| Crystal | System | Functional | Remark | Result |
|---|---|---|---|---|
| monoclinic (P21/c) HfO2 | clamped to the polar phase's (101) plane at -3% biaxial strain, in its own lowest orientation | DFT (LDA) | not checked against measurements; the monoclinic phase is strongly distorted | pseudocubic lattice parameter, shortest axis 4.828 Å; pseudocubic lattice parameter b$_{pc}$, with a$_{pc}$ ≤ b$_{pc}$ ≤ c$_{pc}$ 5.156 Å; largest pseudocubic lattice parameter 5.412 Å |
| polar Pca2₁ phase of Hf$_{0.5}$Zr$_{0.5}$O$_2$ with 6.25 cat.% Ga and compensating vacancies on 1.56% of O sites | (111)-oriented film at +2% epitaxial strain, biaxial, one Hf$_{15}$Zr$_{15}$Ga$_2$O$_{63}$ special quasirandom structure, uniform switching through the Pbcm phase, oxygen ions passing through the cation planes | HSE06 on r2SCAN+rVV10 geometries | not checked against measurements | transition-state energy for polarization switching, relative to the initial polar state 189.2 meV per formula unit |
| the gas-phase dissociation FeOCl2 → FeOCl + Cl | - | r2SCAN-D4//ωB97X-D3(BJ) | not checked against measurements; the double hybrid and the other functionals disagree; a ground state's spin is unsure | bond dissociation energy D_0 2.90 eV |
| α-quartz SiO2(0001) with 9.7 geminal silanols per nm² | C atom (in C12H33N4Zr; bonded to 3 H and C; C-C 1.51 Å) of reacted Zr(NEtMe)4 (turned into C12H33N4Zr (with H from the slab, on O)), coverage 0.70 per nm² | PBEsol ΔSCF on r2SCAN+rVV10 geometries | not checked against measurements; other products may be lower | core-level C 1s binding-energy shift (relative to C bonded to 3 H and C in gaseous Zr(NEtMe)4) 0.55 eV |